Calculated properties

a 4-atom In cluster on bare MgO(100), lowest form found, unreacted with the surface by rev-vdW-DF2 (remark: the same calculation in r2SCAN+rVV10 missed its lab check) → energy released per atom when isolated adatoms aggregate into the cluster (positive if exothermic) 1.06 eV, detachment energy of one atom to an isolated adatom 1.98 eV, per-atom atomisation energy of the adsorbed cluster into gas-phase atoms, leaving the clean slab 1.77 eV, fragmentation energy into adsorbed clusters of 2 and 2 atoms 1.88 eV
wz-AlN:Ca,Hf with 4.17% Ca and 4.17% Hf as percentages of all cation sites, stress-free, one Al44Ca2Hf2N48 SQS, homogeneous ferroelectric reversal along the path through the layered-hexagonal nonpolar reference by PBEsol (remark: the same calculation in r2SCAN+rVV10 missed its lab check; real films switch at far lower fields) → homogeneous-switching coercive field from the path's steepest slope, forward 23.0 MV/cm, intrinsic switching field from the maximum slope of the energy path, backward 22.8 MV/cm
TiO2/SnO2 superlattice (rutile phase, (100) stacking), 2 and 1 cation planes in turn, stress-free, space group Pnn2, the ideal rutile cell's axes, single domain at 0 K and fixed strain by LDA (remark: the same calculation in r2SCAN+rVV10 missed its lab check; the rutile cell can't hold a distortion that may lower it; functionals disagree on how polar it is; the cell is polar, so this may be a frozen ferroelectric's response; undoped rutile TiO2 comes out much too soft) → ε_r (E ⊥ layers, between ±1 MV/cm) 31.3, out-of-plane polarisation induced by a field of 1 MV/cm 2.69 μC cm⁻², energy storage density at 1 MV/cm perpendicular to the layers 1.34 J/cm³
reaction HCl* → Cl* + H* on Si-terminated C54-TiSi2(111) precovered with 8.8 Si per nm², simulation cell of 1.36 nm² in the surface plane by optB88-vdW//rev-vdW-DF2 (remark: the same calculation in rev-vdW-DF2 missed its lab check on clean surfaces' barriers) → forward activation barrier from the adsorbed reactant 0.36 eV, activation energy of the reverse reaction from the separately adsorbed products 1.30 eV, transition-state energy referenced to the vapor-phase reactant 0.08 eV, TS energy shift, covered minus clean surface, gas-referenced 0.22 eV
bare W(100) slab, one impact of a neutral 8 eV He atom, 0° off-normal, 0 K slab, initial line of flight 0.53 Å from W in the top layer and 1.73 Å from W at z = 1.5 Å, depth z positive into the slab from the outermost host atom by r2SCAN molecular dynamics (remark: one trajectory, not a mean) → distance of the incident particle from the nearest target atom 0.7 fs into the simulation 3.51 Å, distance of the incident particle from the nearest target atom 4 fs into the simulation 2.87 Å, distance of the incident particle from the nearest target atom 7.3 fs into the simulation 2.24 Å, distance of the incident particle from the nearest target atom 10.7 fs into the simulation 1.61 Å, distance of the incident particle from the nearest target atom 13.8 fs into the simulation 1.26 Å, distance of the incident particle from the nearest target atom 16.5 fs into the simulation 1.47 Å
wurtzite AlN (P63mc, hexagonal), diffusion of Al-site Zn via Al vacancies, path: the lowest for long-range travel within one plane, charge -4 by PBEsol (remark: the pair may not be bound; a rival form or path lies close; not checked against measurements) → activation volume for migration (positive when the barrier increases with pressure) -1.7 Å³, slope of migration energy vs. tensile biaxial strain in the (001) plane 89 meV/%, minimum strain derivative of the migration barrier over orientations, uniaxial stress along [100] (tensile strain positive) -26 meV/%, maximum strain derivative of the migration barrier over orientations, uniaxial stress along [100] (tensile strain positive) 122 meV/%
bare wurtzite ZnO(10-10), surface O atom (bonded to 3 Zn, and to Hf of the adsorbate; level with the adsorbate-free surface's top heavy atom) beside the adsorbed product of the step Hf(NEtMe)4 → Hf(NEtMe)3* + NEtMe*, coverage 0.75 per nm² by r2SCAN ΔSCF on r2SCAN+rVV10 geometries (remark: its lab check passed, but had no case like this; the product may have lower forms) → oxygen 1s ionisation energy referred to the adsorbate-free surface's vacuum level after calibration against a single measured line 535.26 eV, O 1s binding energy shift relative to the substrate peak -0.21 eV, O 1s core-level shift excluding final-state screening, relative to the same line of the substrate -0.31 eV, final-state (screening) contribution to the O 1s binding energy shift from the substrate line 0.10 eV
low-cristobalite SiO2 (101) facet terminated by single silanols at 4.9/nm², Si atom (in H2ISi; bonded to 2 H and I, and to O of the surface) of the adsorbed product of the step O-H* + SiH2I2 → O-SiH2I* + HI, adsorbate coverage of 0.61 per nm² by r2SCAN ΔSCF on r2SCAN+rVV10 geometries (remark: its lab check passed, but had no case like this; the product may have lower forms) → silicon 2p3/2 ionisation energy referred to the adsorbate-free surface's vacuum level after calibration against a single measured line 107.84 eV, Si 2p3/2 binding energy shift relative to the substrate peak -0.81 eV, Si 2p3/2 core-level shift excluding final-state screening, relative to the same line of the substrate -0.42 eV, final-state (screening) contribution to the Si 2p3/2 binding energy shift from the substrate line -0.39 eV
free-standing ZrO2 slab (parent phase: polar orthorhombic Pca21, orientation: (111), cation layers: 5), polar axis ∥ c, surface O-to-Cl exchange (2 Cl per O) at a coverage of 1 exchanged O per 46 Å² on each face by r2SCAN+rVV10 (remark: not checked against measurements; it may have no barrier to the lower form; only metastable) → mean bond distance from Cl to its 2 nearest-neighbor cations at the surface the polarization points toward 2.72 Å, average Bader charge of 2-fold coordinated Cl on the positive polar surface -0.70 e, mean bond distance from Cl to its 3 nearest-neighbor cations at the surface the polarization points toward 2.76 Å, average Bader charge of 3-fold coordinated Cl on the positive polar surface -0.72 e, mean bond distance from O to its 2 nearest-neighbor cations at the surface the polarization points toward 1.99 Å, average Bader charge of 2-fold coordinated O on the positive polar surface -1.24 e
Mo(C6H6)(CO)2(a) → Mo(C6H6)(CO)(a) + CO(a) on the molybdenum (110) surface by rev-vdW-DF2 (remark: this method missed its lab check; the saddle has no imaginary mode on a rigid slab; the barrier may be too low, as DFT didn't follow the whole path) → forward activation barrier from the adsorbed reactant 0.61 eV
RuAl(110) surface (CsCl prototype) with one nitrogen adatom per simulation cell, cell cross-section parallel to the surface: 101 Å² by PBEsol + Boltzmann transport (remark: the same calculation in r2SCAN missed its lab check on pure metals) → drift-momentum loss fraction 1 − p on electron scattering (specular = 0) 0.610, excess resistivity × film thickness per surface, thick-film limit, mean over current directions 6.63 μΩ cm nm, thickness-normalized surface resistivity contribution, Δρ·t per surface, thick film, [001] current direction 2.48 μΩ cm nm, thickness-normalized surface resistivity contribution, Δρ·t per surface, thick film, [1-10] current direction 10.79 μΩ cm nm, σ_d (diffuse scattering, per defect) 19.2 Å², resistivity-thickness product increment from surface defects, per unit areal density (1 nm⁻²), referenced to the clean surface 2.08 μΩ cm nm
CH3N(CH3)CH2C(CH2)O* → CH3N(CH3)CHC(CH2)O* + H* step on the Ni-terminated δ-Ni2Si(100) slab (axes b < a < c) by r2SCAN+rVV10//rev-vdW-DF2 (remark: not checked against measurements) → ΔE_rxn (species adsorbed separately) 0.44 eV
polar orthorhombic (Pca21) HfO2 with Ba on 3.12% of the cation sites and compensating vacancies on 1.56% of the O sites, (001) film at -1% biaxial strain, one quasi-random Hf31BaO63 cell, uniform polarization reversal through the tetragonal structure by r2SCAN (remark: not checked against measurements) → polarisation switching barrier 93.9 meV per formula unit, energy difference between the reversed and initial states at fixed dopant positions 55.4 meV per formula unit, spontaneous polarization P_s (half the switched charge along c) 49.3 μC cm⁻²
single Rh adatom on the Ta(100) surface by transition-state theory on r2SCAN+rVV10 (remark: this method missed its lab check on barriers; the program warned about an electronic state) → rate constant k_hop(25 °C) per path, easiest direction 9.5e-21 s⁻¹, rate constant k_hop(100 °C) per path, easiest direction 3.2e-14 s⁻¹, rate constant k_hop(250 °C) per path, easiest direction 8.6e-07 s⁻¹, rate constant k_hop(400 °C) per path, easiest direction 0.011 s⁻¹
the gas-phase reaction Hf(NMe2)4(py) → Hf(NMe2)4 + pyridine, py: pyridine by ωB97M-V//PBE0-D3(BJ) (remark: not checked against measurements) → bond strength as the dissociation enthalpy at T = 298 K 60.7 kJ mol⁻¹, reaction Gibbs energy, Δ_rG, at T = 298 K and p = 1 bar 5 kJ mol⁻¹, reaction Gibbs energy, Δ_rG, at T = 500 K and p = 1 bar -34 kJ mol⁻¹, reaction Gibbs energy, Δ_rG, at T = 700 K and p = 1 bar -73 kJ mol⁻¹
phosphosilicate glass with one P to eight Si (modelled as Si32P4O74), one HCl molecule, at one cell's lowest site, centred 3.03 Å from the nearest atom of the undisturbed glass, closest contact H to O 1.78 Å by PBE0-D3(BJ) on r2SCAN+rVV10 geometries (remark: not checked against measurements; the glass is a bond-switching model; for the intact gas, which may also react with the glass) → dissolution energy (referenced to the free gas, negative if favorable) -0.45 eV